crystal  symmetry  system  functional  remark  γ_surf [J m-2]
Ti4AlC2S (11-20) surface  No. 187  7.8 Å slab  PET-MAD-S 1.6 (machine-learned potential)  -  2.44
CsBr3 (11-20) surface  No. 166  12.8 Å slab  LDA  doubtful: it includes the strain energy of another functional's geometry  0.15
RbCaCl3  P4/mbm  (100) surface, 11.1 Å film  r²SCAN  -  0.30
BaScAuTe3  P21/m  (110) surface, 11.5 Å film  HSE06  -  0.34
CaPdBN (100) surface  No. 129  9.3 Å slab  r²SCAN  -  1.34
WFe2Al (110) surface  No. 123  12.1 Å slab  SevenNet-0 (machine-learned potential)  -  2.16
Heusler TaNi2Al (110) surface  -  6.3 Å slab  GGA-PBEsol  -  2.30
Na2Nb2Se3S (11-20) surface  No. 156  3.5 Å slab  WC  doubtful: it includes the strain energy of another functional's geometry  0.80
TiIrGe (010) surface  No. 62  5.9 Å slab  PET-MAD-S 1.6 (machine-learned potential)  -  2.00
RhAu8  I4/mmm  (001) surface, 4.1 Å film  HSE06  doubtful: it includes the strain energy of another functional's geometry  1.15
FeCo4 (0001) surface  No. 166  12.0 Å slab  r²SCAN  doubtful: it includes the strain energy of another functional's geometry  2.80
InSn (110) surface  No. 141  5.1 Å slab  GGA-PBEsol  -  0.50
Sc6ReO12 (10-11) surface  No. 148  11.7 Å slab  r²SCAN  -  1.47
Mn6Ge2P (10-10) surface  No. 189  5.5 Å slab  GGA-PBEsol  -  2.21
MgYNi2Si2 (10-10) surface  No. 164  17.4 Å slab  GGA-PBEsol  -  2.15
AuAl (100) surface  No. 62  12.4 Å slab  r²SCAN  -  1.23
Zr6FeCo5 (010) surface  No. 65  13.3 Å slab  PET-OMat-S (machine-learned potential)  -  1.45
LaRuNAs  P4/nmm  (100) surface, 4.0 Å film  r2SCAN+SOC  doubtful: it includes the strain energy of another functional's geometry  1.19
Zr2TiNi (110) surface  No. 99  4.4 Å slab  vdW-DF3-opt2  doubtful: it includes the strain energy of another functional's geometry  1.75
IrNiSi (110) surface  No. 216  7.7 Å slab  HSE06  doubtful: it includes the strain energy of another functional's geometry  2.19
CrPd4Au4  I4/mmm  (110) surface, 11.9 Å film  GGA-PBEsol  not the ground state  1.41
La6GeTe5 (010) surface  No. 12  13.5 Å slab  r2SCAN+rVV10  doubtful: it includes the strain energy of another functional's geometry  0.83
Y8C4Bi  C2/m  (110) surface, 10.4 Å film  r2SCAN+D3(BJ)-ATM+SOC  doubtful: it includes the strain energy of another functional's geometry  1.33
ZnGaNO (010) surface  No. 26  16.7 Å slab  LDA  doubtful: it includes the strain energy of another functional's geometry  1.60